Calculated properties

We ran r²SCAN on NiAu2Zn5 (space group I4/mmm, #139) and found that its shear modulus G is 27.2 GPa, its Young's modulus of elasticity is 76.3 GPa, its Poisson's ratio (μ) is 0.40, its ρ_calc is 11.4 g/cm3, its incompressibility K is 128 GPa and its universal elastic anisotropy index is 15.
We ran r²SCAN on BaIrZnGa2 (space group P4/mmm, #123) and found that its shear modulus G is 43.6 GPa, its Young's modulus of elasticity is 112 GPa, its Poisson's ratio (μ) is 0.28, its ρ_calc is 7.78 g/cm3, its incompressibility K is 84.1 GPa and its universal elastic anisotropy index is 2.9.
When AgBi (space group P2_1/m, #11) is calculated with r²SCAN+rVV10, the shear modulus G is 17.3 GPa, the Young's modulus of elasticity is 48.1 GPa, the Poisson's ratio (μ) is 0.39, the ρ_calc is 11 g/cm3, the incompressibility K is 74.0 GPa and the universal elastic anisotropy index is 1.1.
When TiPdIn (space group Cmcm, #63) is calculated with r²SCAN, the shear modulus G is 43.4 GPa, the Young's modulus of elasticity is 117 GPa, the Poisson's ratio (μ) is 0.34, the ρ_calc is 8.55 g/cm3, the incompressibility K is 124 GPa and the universal elastic anisotropy index is 1.5.
When BaSnSi2O6 (space group Cmcm, #63) is calculated with r²SCAN, the shear modulus G is 43.6 GPa, the Young's modulus of elasticity is 111 GPa, the Poisson's ratio (μ) is 0.27, the ρ_calc is 4.48 g/cm3, the incompressibility K is 76.5 GPa and the universal elastic anisotropy index is 1.1.
When ScNi6Ge4 (space group P-6m2, #187) is calculated with r²SCAN, the shear modulus G is 57.0 GPa, the Young's modulus of elasticity is 154 GPa, the Poisson's ratio (μ) is 0.35, the ρ_calc is 7.96 g/cm3, the incompressibility K is 169 GPa and the universal elastic anisotropy index is 0.14.
When BaAg2S2 (space group P-3m1) is calculated with r²SCAN, the shear modulus G is 19.3 GPa, the Young's modulus of elasticity is 51.9 GPa, the Poisson's ratio (μ) is 0.34, the ρ_calc is 5.75 g/cm3, the incompressibility K is 55.5 GPa and the universal elastic anisotropy index is 0.86.
We ran r²SCAN on Ba2Cu7(AsO4)6 (space group P-1, #2) and found that its shear modulus G is 38.6 GPa, its Young's modulus of elasticity is 99.9 GPa, its Poisson's ratio (μ) is 0.29, its ρ_calc is 5.13 g/cm3, its incompressibility K is 78.4 GPa and its universal elastic anisotropy index is 0.71.
When SrPdGeSi2 (space group I4mm, #107) is calculated with r²SCAN, the shear modulus G is 41.7 GPa, the Young's modulus of elasticity is 108 GPa, the Poisson's ratio (μ) is 0.29, the ρ_calc is 5.55 g/cm3, the incompressibility K is 86.7 GPa and the universal elastic anisotropy index is 0.18.
When Fe2ZrGa (space group Pmma, #51) is calculated with r²SCAN, the shear modulus G is 59.7 GPa, the Young's modulus of elasticity is 155 GPa, the Poisson's ratio (μ) is 0.30, the ρ_calc is 7.43 g/cm3, the incompressibility K is 127 GPa and the universal elastic anisotropy index is 0.91.
We ran r²SCAN on Mg6Rh5Pt (space group Immm, #71) and found that its shear modulus G is 67.4 GPa, its Young's modulus of elasticity is 172 GPa, its Poisson's ratio (μ) is 0.28, its ρ_calc is 7.99 g/cm3, its incompressibility K is 130 GPa and its universal elastic anisotropy index is 0.27.
We ran r²SCAN on YNi3AlB (space group P6/mmm) and found that its shear modulus G is 72.1 GPa, its Young's modulus of elasticity is 188 GPa, its Poisson's ratio (μ) is 0.30, its ρ_calc is 6.51 g/cm3, its incompressibility K is 156 GPa and its universal elastic anisotropy index is 0.31.